Rh₂IrTi (P4/mmm)
functional: WC
remark: doubtful: it includes the strain energy of another functional's geometry
TiIr₃–TiRh₃ mixing energy (Pm3̄m endmembers as reference): -2.407 meV/atom

Ti2Ir5Rh (I4/mmm)
functional: LDA
remark: doubtful: it includes the strain energy of another functional's geometry
TiIr₃–TiRh₃ mixing energy (Pm3̄m endmembers as reference): -1.546 meV/atom